Simulation summary

In<sub>5</sub>GaBi (space group P4/mmm) by DFT-r2SCAN -> Drude plasma frequency 7.35 eV, Fermi-surface rms average of v<sub>F</sub> 10.9 ×10⁵ m/s, resistivity–mean free path product (ρλ) 10.4 ×10⁻¹⁶ Ω m², minimum plasma frequency 6.46 eV, maximum plasma energy ħω_p 7.76 eV, resistivity × MFP along the best axis 9.65 ×10⁻¹⁶ Ω m²
Nb<sub>2</sub>Rh<sub>5</sub>Ga (space group Pbam) by DFT-r2SCAN -> ε<sub>2</sub>^inter(3 eV) 38, ε<sub>2</sub>^inter(5 eV) 10
MgPd<sub>2</sub>Au (space group P4/mmm) by DFT-r2SCAN -> electronic density of states N(E<sub>F</sub>) with SO coupling 0.46 per eV per atom
Fr2ThBr6 (space group Fm-3m) by r2SCAN+rVV10 -> average Bader volume per Fr atom 43.8 Å^3, average Bader volume per Th atom 20.8 Å^3, average Bader volume per Br atom 40.3 Å^3
Co<sub>2</sub>(PO<sub>4</sub>)Cl (space group C2/c) by r2SCAN+U -> electron DOS effective mass 16 m₀, effective DOS N<sub>c</sub> (T = 300 K) 1.7e+21 cm^-3, energy difference from the first conduction band to the next with the same spin 0.00 eV, E<sub>CBM</sub>(opposite spin) − E<sub>CBM</sub> 0.06 eV, m<sub>h</sub> 5.3 m₀, hole density-of-states effective mass 3.2 m₀
NaLi<sub>2</sub>TiBr<sub>6</sub> (space group P1) by r2SCAN+U+rVV10 -> 3d orbital population per Ti atom (occupied states) 2.4, barycentre of the filled part of the Ti 3d band referenced to the valence band edge E<sub>v</sub> -2.13 eV, 4p orbital population per Br atom (occupied states) 5.6, barycentre of the filled part of the Br 4p band referenced to the valence band edge E<sub>v</sub> -2.40 eV
CeEuCoH<sub>6</sub> (space group F-43m) by DFT-r2SCAN -> calculated direct gap E<sub>g</sub>^dir 0.08 eV
NiRh3 (space group I4/mmm) by DFT-r2SCAN -> Ni-3d N(E<sub>F</sub>) per eV per Ni atom 1.17, Rh-4d N(E<sub>F</sub>) per eV per Rh atom 0.94